DFT results

* a-InGaZnO₄ model prepared by cooling at 3 K/ps, O atom (of a hydroxyl; neighbours Ga at 1.86 Å (which has 4 O), Zn at 1.95 Å (2 O); H at 0.993 Å; 0.99 Å from the defect) at interstitial H (charge -1; as a hydroxyl; nearest metals Ga at 2.4 Å, Zn at 2.5 Å, Ga at 2.5 Å, Zn at 2.7 Å and Zn at 2.8 Å): LAK on r²SCAN geometries (remark: such values missed their lab check; a learned potential made the glass; it may ionize in a larger cell; metals trap two of the electrons, and in HSE06 such forms are almost never as stable as charge +1; includes a lasting rearrangement of the glass; the sign means little, as η is near 1) quadrupole coupling C_Q of ¹⁷O -5.94 MHz, field-gradient asymmetry η 0.88